grain-boundary Sc in fcc Cu, S11 (113)[1-10] symmetric tilt boundary, substituting for Cu 1.2 Å from the boundary plane, one solute atom per 0.85 nm² by DFT-r2SCAN (remark: this method missed its lab check) → energy change on moving the solute from a substitutional site in bulk Cu to the segregation site -0.21 eV
Si at the coincidence interface of Cu(111) with Ti-terminated TiN(111), substituting on the most compressed Cu site, one solute atom per 0.66 nm², matched at 4:3 surface cells, rotated by 30°, TiN strained by -2.4% and -2.4% by DFT-r2SCAN (remark: not checked against measurements; an idealized interface, with no sites tried inside the TiN) → energy change on moving the solute from a substitutional site in bulk Cu to the segregation site -0.04 eV